First-principles data

formula  symmetry  case  theory  remark  result
ZrO2  Pca21  Cu on Zr's site, with the pure elements as reservoirs  rev-vdW-DF2 with HSE06 band edges  not checked against measurements  defect formation energy E^f for a mid-gap Fermi level 9.07 eV; stable charge state q at midgap EF -2 e
beta-SiC  -  Hf_Si defect, μi = μi(pure element) for every species  HSE06  a hybrid suits this metal reservoir poorly; not checked against measurements  defect formation energy E^f for a mid-gap Fermi level 1.95 eV; stable charge state q at midgap EF 0.00 e; formation energy E_f of the defect with charge 0 for a Fermi level at the top of the valence band 1.95 eV
HfZrO4  P21  La on Zr's site, an ordered alloy, with the pure elements as reservoirs  HSE06  a hybrid suits this metal reservoir poorly; not checked against measurements  defect formation energy E^f for a mid-gap Fermi level 1.69 eV; stable charge state q at midgap EF -1 e; formation energy E_f of the defect with charge +1 for a Fermi level at the top of the valence band 3.29 eV; formation energy E_f of the defect with charge 0 for a Fermi level at the top of the valence band 3.83 eV; formation energy E_f of the defect with charge -1 for a Fermi level at the top of the valence band 4.57 eV
AlN  -  Bi atom occupying an Al lattice site, chemical potentials referenced to the elemental phases  rev-vdW-DF2 with HSE06 band edges  not checked against measurements  defect formation energy E^f for a mid-gap Fermi level 7.38 eV; stable charge state q at midgap EF 0.00 e
tungstenite (WS2)  No. 194  Au_W defect, μi = μi(pure element) for every species  r²SCAN+rVV10 with HSE06 band edges  not checked against measurements  defect formation energy E^f for a mid-gap Fermi level 6.85 eV; stable charge state q at midgap EF -1 e